CaLaCrMoO6 [Pc, #7] by r²SCAN+U and HSE06 → highest polar longitudinal frequency 758 cm-1
MgMn5Se6 [C2/m, #12] by r²SCAN and PBEsol+U → highest polar longitudinal frequency 258 cm-1
Ga2V4O9 [C2/c] by r²SCAN+U and HSE06 → highest polar longitudinal frequency 742 cm-1
titanium tribromide (TiBr3) [P-1, #2] by r²SCAN+U+rVV10 and HSE06 → highest polar longitudinal frequency 332 cm-1
Ba3SbBO3 [P63/mmc] by r²SCAN and r²SCAN+rVV10 → highest polar longitudinal frequency 1230 cm-1
CaVP2O7 [P-1] by r²SCAN+U and HSE06 → highest polar longitudinal frequency 1240 cm-1
magnesium fluorosulfate (MgS2O6F2) [P-3, #147] by r²SCAN and r²SCAN+rVV10 → highest polar longitudinal frequency 1371 cm-1
Cs2CdP2O7 [Pnma, #62] by r2SCAN → highest polar longitudinal frequency 1204 cm-1
NH4GdP4O12 [C2/c] by r²SCAN and HSE06 → highest polar longitudinal frequency 3381 cm-1
Ho3CuGeS7 [P63, #173] by r2SCAN → highest polar longitudinal frequency 435 cm-1
MgAl2Si6O16 [P1, #1] by r2SCAN → highest polar longitudinal frequency 1252 cm-1
BaAgBiTe3 [P21/m] by r²SCAN and r²SCAN+rVV10 → highest polar longitudinal frequency 144 cm-1